{"compound": "FeBe₅", "space_group": "#216", "method": "r²SCAN", "mean Bader basin volume V_Bader of Fe [Å³]": 17.2, "mean Bader basin volume V_Bader of Be [Å³]": 3.1}
{"compound": "Sr₂PdAgP₂", "space_group": "#187", "method": "r²SCAN", "mean Bader basin volume V_Bader of Sr [Å³]": 18.6, "mean Bader basin volume V_Bader of Pd [Å³]": 23.4, "mean Bader basin volume V_Bader of Ag [Å³]": 22.7, "mean Bader basin volume V_Bader of P [Å³]": 26.4}
{"compound": "CsGa(SeO₄)₂", "space_group": "#12", "method": "r²SCAN", "mean Bader basin volume V_Bader of Cs [Å³]": 36.2, "mean Bader basin volume V_Bader of Ga [Å³]": 6.8, "mean Bader basin volume V_Bader of Se [Å³]": 8.3, "mean Bader basin volume V_Bader of O [Å³]": 15.8}
{"compound": "Sc2Pt6Al15", "space_group": "Cmcm", "method": "r²SCAN", "mean Bader basin volume V_Bader of Sc [Å³]": 12.2, "mean Bader basin volume V_Bader of Pt [Å³]": 38.7, "mean Bader basin volume V_Bader of Al [Å³]": 8.4}
{"compound": "Cu₂InBSe₄", "space_group": "#82", "method": "r²SCAN", "mean Bader basin volume V_Bader of Cu [Å³]": 15.5, "mean Bader basin volume V_Bader of In [Å³]": 20.1, "mean Bader basin volume V_Bader of B [Å³]": 7.2, "mean Bader basin volume V_Bader of Se [Å³]": 26.6}
{"compound": "NdBi₂O₄Br", "space_group": "#123", "method": "r²SCAN", "mean Bader basin volume V_Bader of Nd [Å³]": 15.8, "mean Bader basin volume V_Bader of Bi [Å³]": 20.5, "mean Bader basin volume V_Bader of O [Å³]": 13.7, "mean Bader basin volume V_Bader of Br [Å³]": 33.6}
{"compound": "FrZn₃F₉", "space_group": "#191", "method": "r²SCAN", "mean Bader basin volume V_Bader of Fr [Å³]": 35.9, "mean Bader basin volume V_Bader of Zn [Å³]": 7.5, "mean Bader basin volume V_Bader of F [Å³]": 14.0}
{"compound": "AgGa₃Al", "space_group": "#186", "method": "r²SCAN", "mean Bader basin volume V_Bader of Ag [Å³]": 17.8, "mean Bader basin volume V_Bader of Ga [Å³]": 17.6, "mean Bader basin volume V_Bader of Al [Å³]": 14.3}
{"compound": "C10H16Cl4Se", "space_group": "C2/c", "method": "r2SCAN+rVV10", "mean Bader basin volume V_Bader of C [Å³]": 8.1, "mean Bader basin volume V_Bader of H [Å³]": 6.1, "mean Bader basin volume V_Bader of Se [Å³]": 18.3, "mean Bader basin volume V_Bader of Cl [Å³]": 30.8}
{"compound": "Y₃GaS", "space_group": "#11", "method": "r2SCAN+rVV10", "mean Bader basin volume V_Bader of Y [Å³]": 20.4, "mean Bader basin volume V_Bader of Ga [Å³]": 38.4, "mean Bader basin volume V_Bader of S [Å³]": 27.8}
{"compound": "K₃Tl(IO₃)₆", "space_group": "#2", "method": "r²SCAN", "mean Bader basin volume V_Bader of K [Å³]": 19.6, "mean Bader basin volume V_Bader of Tl [Å³]": 15.8, "mean Bader basin volume V_Bader of I [Å³]": 16.5, "mean Bader basin volume V_Bader of O [Å³]": 16.6}
{"compound": "CaCoZn₁₁", "space_group": "#12", "method": "r²SCAN", "mean Bader basin volume V_Bader of Ca [Å³]": 13.4, "mean Bader basin volume V_Bader of Co [Å³]": 13.9, "mean Bader basin volume V_Bader of Zn [Å³]": 15.2}